{"formula": "CoFeNiPt", "sg": "No. 47", "case": "(001) biaxial strain, ε = +0.5%", "xc": "DFT-PBEsol", "remark": "doubtful", "⟨v_F⟩ [10⁵ m/s]": 3.575}
{"formula": "Br2CrF", "sg": "No. 71", "case": "using the CrFCl2 cell parameters", "xc": "GW (G₀W₀@HSE06)", "computed band gap E_g [eV]": 3.5}